First-principles data

At the SevenNet-l3i5 (machine-learned potential) level, V6NiSn (Pm-3) shows an arithmetic mean of the Voigt and Reuss shear moduli of 34.74 GPa, a VRH-averaged elastic modulus E of 96.94 GPa, a C11 of 185.4 GPa, a C12 of 138.7 GPa, a C44 of 45.30 GPa and a Poisson's ratio (Hill) of 0.395. At the PET-OMat-S (machine-learned potential) level, tetragonal B1 In2 La1 Mn2 (P4/mmm) shows an arithmetic mean of the Voigt and Reuss shear moduli of 56.52 GPa, a VRH-averaged elastic modulus E of 134.5 GPa, a C11 of 158.3 GPa, a C12 of 34.61 GPa, a C13 of 39.92 GPa and a C33 of 112.2 GPa. At the PBEsol level, tetragonal Ba2 H2 S1 (I4/mmm) shows an arithmetic mean of the Voigt and Reuss shear moduli of 18.42 GPa, a VRH-averaged elastic modulus E of 48.05 GPa, a C11 of 84.94 GPa, a C12 of 15.00 GPa and a C13 of 22.93 GPa. At the PET-OMat-S (machine-learned potential) level, tetragonal Al1 Ta2 (I4/mmm) shows an arithmetic mean of the Voigt and Reuss shear moduli of 70.66 GPa, a VRH-averaged elastic modulus E of 185.4 GPa, a C11 of 220.8 GPa, a C12 of 173.8 GPa, a C13 of 98.77 GPa and a C33 of 292.9 GPa. At the PBEsol level, monoclinic Hg1 Na1 Se1 (C2/m) shows an arithmetic mean of the Voigt and Reuss shear moduli of 4.25 GPa, a VRH-averaged elastic modulus E of 11.58 GPa, a Poisson's ratio (Hill) of 0.362, a longitudinal wave speed cL in a polycrystal of 1.795 km s⁻¹ and a transverse elastic wave velocity in the polycrystal of 0.835 km s⁻¹. According to PBEsol, trigonal ordered Hg0.25Cd0.75Se0.5Te0.5 (P3m1) has an arithmetic mean of the Voigt and Reuss shear moduli of 13.81 GPa, a VRH-averaged elastic modulus E of 37.66 GPa, a C11 of 65.31 GPa, a C12 of 39.40 GPa, a C13 of 32.48 GPa and a C33 of 74.72 GPa. At the PET-OMat-S (machine-learned potential) level, rhombohedral Ag2 Cu4 Ni1 (R3m) shows an arithmetic mean of the Voigt and Reuss shear moduli of 39.30 GPa, a VRH-averaged elastic modulus E of 106.9 GPa, a C11 of 200.7 GPa, a C12 of 104.0 GPa, a C13 of 83.27 GPa and a C33 of 203.9 GPa. At the MACE-MPA-0 (machine-learned potential) level, MgAlInPbO6 (R3) shows an arithmetic mean of the Voigt and Reuss shear moduli of 70.62 GPa, a VRH-averaged elastic modulus E of 184.0 GPa, a C11 of 283.2 GPa, a C12 of 128.0 GPa, a C13 of 93.64 GPa and a C33 of 221.2 GPa. At the SevenNet-l3i5 (machine-learned potential) level, tetragonal Co2 Ga2 Ir1 Ni3 (P-4m2) shows an arithmetic mean of the Voigt and Reuss shear moduli of 57.95 GPa, a VRH-averaged elastic modulus E of 157.5 GPa, a C11 of 219.8 GPa, a C12 of 161.6 GPa, a C13 of 168.9 GPa and a C33 of 234.0 GPa. According to PET-OMat-S (machine-learned potential), Mo4Al (I4/m) has an arithmetic mean of the Voigt and Reuss shear moduli of 94.53 GPa, a VRH-averaged elastic modulus E of 247.5 GPa, a C11 of 328.5 GPa, a C12 of 150.9 GPa, a C13 of 160.7 GPa and a C33 of 342.1 GPa. At the SevenNet-l3i5 (machine-learned potential) level, rhombohedral Ni2 Pt1 Sn4 (R-3m) shows an arithmetic mean of the Voigt and Reuss shear moduli of 27.44 GPa, a VRH-averaged elastic modulus E of 75.39 GPa, a C11 of 132.6 GPa, a C12 of 85.37 GPa, a C13 of 79.41 GPa and a C33 of 142.9 GPa. According to EAM (force field), tetragonal Ag7 Pt2 (I4/mmm) has an arithmetic mean of the Voigt and Reuss shear moduli of 38.80 GPa, a VRH-averaged elastic modulus E of 105.0 GPa, a C11 of 221.3 GPa, a C12 of 76.89 GPa, a C13 of 99.00 GPa and a C33 of 121.2 GPa. According to PET-OMat-S (machine-learned potential), monoclinic Au1 Bi3 Na2 S8 Zr1 (C2/m) has an arithmetic mean of the Voigt and Reuss shear moduli of 18.98 GPa, a VRH-averaged elastic modulus E of 47.01 GPa, a Poisson's ratio (Hill) of 0.239, a longitudinal wave speed cL in a polycrystal of 3.227 km s⁻¹, a transverse elastic wave velocity in the polycrystal of 1.891 km s⁻¹ and a Debye temperature derived from elastic moduli of 212.3 K. According to PET-OMat-S (machine-learned potential), rhombohedral I1 P1 Sr2 (R-3m) has an arithmetic mean of the Voigt and Reuss shear moduli of 16.97 GPa, a VRH-averaged elastic modulus E of 42.12 GPa, a C11 of 56.41 GPa, a C12 of 14.61 GPa, a C13 of 15.69 GPa and a C33 of 41.44 GPa. According to PBEsol, tetragonal Cu1 F1 S1 Sr1 (P4/nmm) has an arithmetic mean of the Voigt and Reuss shear moduli of 38.33 GPa, a VRH-averaged elastic modulus E of 98.61 GPa, a C11 of 146.4 GPa, a C12 of 36.39 GPa and a C13 of 55.69 GPa. According to PET-OMat-S (machine-learned potential), VMoP2 (P63/mmc) has an arithmetic mean of the Voigt and Reuss shear moduli of 135.0 GPa, a VRH-averaged elastic modulus E of 325.5 GPa, a C11 of 285.9 GPa, a C12 of 85.53 GPa, a C13 of 134.5 GPa and a C33 of 430.3 GPa. According to LDA+SOC, CsKCa2Bi2 (P4mm) has an arithmetic mean of the Voigt and Reuss shear moduli of 8.12 GPa, a VRH-averaged elastic modulus E of 21.37 GPa, a C11 of 36.96 GPa, a C12 of 6.78 GPa and a C13 of 14.17 GPa. According to HSE06, tetragonal Ag1 Al3 Mg4 (P4/mmm) (remark: doubtful: the k-mesh, or the interpolation on it, may be too coarse) has an arithmetic mean of the Voigt and Reuss shear moduli of 28.13 GPa, a VRH-averaged elastic modulus E of 72.61 GPa, a C11 of 82.68 GPa and a C12 of 50.64 GPa. At the PBEsol level, monoclinic Ba1 C2 (C2/c) shows an arithmetic mean of the Voigt and Reuss shear moduli of 8.46 GPa, a VRH-averaged elastic modulus E of 23.85 GPa, a Poisson's ratio (Hill) of 0.410, a longitudinal wave speed cL in a polycrystal of 3.738 km s⁻¹ and a transverse elastic wave velocity in the polycrystal of 1.461 km s⁻¹. At the SevenNet-0 (machine-learned potential) level, trigonal Mg2 S3 Ta1 (P-3m1) shows an arithmetic mean of the Voigt and Reuss shear moduli of 31.13 GPa, a VRH-averaged elastic modulus E of 85.88 GPa, a C11 of 163.6 GPa, a C12 of 101.1 GPa, a C13 of 96.18 GPa and a C33 of 156.4 GPa. According to PBEsol, rhombohedral Cd1 F3 Na1 (R3c) (on the lattice of NaHgF3) has an arithmetic mean of the Voigt and Reuss shear moduli of 21.11 GPa, a VRH-averaged elastic modulus E of 54.84 GPa, a C11 of 76.90 GPa, a C12 of 35.10 GPa and a C13 of 32.22 GPa. According to r2SCAN, orthorhombic Cd1 Fe2 O4 (Imma) has an arithmetic mean of the Voigt and Reuss shear moduli of 61.43 GPa, a VRH-averaged elastic modulus E of 164.9 GPa, a largest single-site spin moment (m_max) of 3.934 Bohr magnetons, a Poisson's ratio (Hill) of 0.342 and a longitudinal wave speed cL in a polycrystal of 6.594 km s⁻¹. At the PET-OMAD-S (machine-learned potential) level, monoclinic Be1 P1 Sb1 Sn1 (Cc) (on the lattice of BeSnPAs) shows an arithmetic mean of the Voigt and Reuss shear moduli of 35.71 GPa, a VRH-averaged elastic modulus E of 95.44 GPa, a Poisson's ratio (Hill) of 0.336, a longitudinal wave speed cL in a polycrystal of 5.067 km s⁻¹, a transverse elastic wave velocity in the polycrystal of 2.517 km s⁻¹ and a Debye temperature derived from elastic moduli of 306.5 K. According to r2SCAN, tetragonal Cs1 P1 Sr1 (P4/nmm) (on the lattice of CsCaP) has an arithmetic mean of the Voigt and Reuss shear moduli of 11.25 GPa, a VRH-averaged elastic modulus E of 30.11 GPa, a C11 of 50.34 GPa, a C12 of 19.48 GPa and a C13 of 22.50 GPa.